Calculated properties

[DFT (r2SCAN)] underdense amorphous InGaZnO4 of density 5.53 g/cm³, 9 non-hydroxyl O atoms (those within 4 Å of the defect) at interstitial H (charge +1; as a hydroxyl; nearest metals Ga at 2.3 Å, Zn at 2.6 Å, Zn at 2.9 Å, Zn at 3.6 Å and Zn at 3.6 Å) (remark: not checked against measurements; a learned potential made the glass; includes a lasting rearrangement of the glass; without the cell's charged background, about 0.2 eV higher per unit of positive charge): average initial-state O 1s core-level binding energy shift relative to the same atoms in the defect-free structure = 0.10 eV